## Ba₃BiSc₂O₉ in No. 164
r2SCAN meta-GGA results
T_Curie: 149 K
mean-field estimate of the ordering temperature: 240 K
θ_CW: 240 K
bandwidth of spin-wave excitations: 666 meV

## LaCo₂Sb₂ in No. 139
r2SCAN meta-GGA results
average Bader volume of La: 22.8 Å³
average Bader volume of Co: 14.9 Å³
average Bader volume of Sb: 25.1 Å³

## Ta₃Nb₂Ir in No. 65
r2SCAN meta-GGA results
bare Drude plasma energy: 4.87 eV
unscreened plasma energy (minimum over polarisation directions): 4.59 eV
lowest plasmon energy: 22.34 eV
−ε′/ε″ (633 nm): 0.16
solar absorptivity of the opaque material: 35 %
T_vis of a 10 nm film: 18 %

## Sc₄Ag₃Au₂ in No. 164
r2SCAN meta-GGA results
cell volume per atom: 19.5 Å3/atom

## C₃H₅N₂NaO₄S in No. 14
HSE06 hybrid DFT results
theoretical band gap: 6.27 eV

## Sc₄Bi₂N in No. 139
r2SCAN meta-GGA results
remark: metallic, and in good metals electrons carry most of the heat
K/μ: 2.00
v_l: 4.36 km s⁻¹
transverse speed of sound: 2.39 km s⁻¹
Debye-averaged speed of sound: 2.66 km s⁻¹
θ_Debye: 287 K
minimum lattice thermal conductivity: 0.67 W/(m·K)

## Sc3PtGa2 in P4/mmm
r2SCAN meta-GGA results
plasma frequency: 3.71 eV
RMS Fermi velocity: 5.27 ×10⁵ m/s
ρ_0λ product: 19.8 ×10⁻¹⁶ Ω m²
plasma frequency along the direction where it is lowest: 3.10 eV
largest principal plasma frequency: 3.98 eV
ρ_0λ along the best axis: 17.6 ×10⁻¹⁶ Ω m²

## NbVWMo in F-43m
r2SCAN meta-GGA results
optical reflectivity R at 450 nm: 57 %
optical reflectivity R at 550 nm: 57 %
optical reflectivity R at 633 nm: 55 %
optical reflectivity R at 650 nm: 55 %

## CaAcOsO₆ in No. 149
HSE06 hybrid DFT results
largest sphere-integrated Os moment magnitude: 0.44 μ_B

## Hf₃MnB₇ in No. 63
r2SCAN meta-GGA results
V_zz at the Mn nucleus: 5.12 ×10²¹ V/m²
quadrupole asymmetry parameter for manganese: 0.37
absolute value of the nuclear quadrupole coupling constant of manganese: 40.9 MHz
highest-frequency Mn NQR line: 12.0 MHz

## Mg2NbPt3Sb3 in Cc
r²SCAN shifted to the HSE06 gap results
n(589 nm) at 9° from the a axis: 4.32
n(589 nm) nearly ⊥ ab: 4.58
refractive index n along [010] at λ = 589 nm: 4.67

## RbNa₅P₂ in No. 71
r²SCAN+rVV10 results
V_zz at the Rb nucleus: 7.36 ×10²¹ V/m²
quadrupole asymmetry parameter for rubidium: 0.07
absolute value of the nuclear quadrupole coupling constant of rubidium: 23.7 MHz
highest-frequency Rb NQR line: 11.9 MHz
V_zz at the P nucleus: 2.42 ×10²¹ V/m²
quadrupole asymmetry parameter for phosphorus: 0.50

## MnOs₂O₈ in No. 2
r²SCAN+rVV10 results
magnitude of the Mn spin magnetic moment with spin-orbit coupling: 3.54 μ_B
magnitude of the Os spin magnetic moment with spin-orbit coupling: 0.21 μ_B

## Tm₂MoO₆ in No. 15
HSE06 hybrid DFT results
remark: 4f levels left out
theoretical min. direct gap: 3.29 eV

## Ba₂LaIrO₆ in No. 12
r2SCAN meta-GGA results
cell volume per atom: 15.7 Å3/atom

## SrCuMnTe₃ in No. 11
HSE06 hybrid DFT results
theoretical band gap: 0.00 eV